Simulation summary

## Re2B3 (P63/mmc)
DFT (PBEsol) results
ΔEf: -0.41 eV atom⁻¹

## La2SnO (P4/nmm)
r2SCAN+rVV10 results
shear elastic modulus: 32 GPa
modulus of elasticity in tension: 85 GPa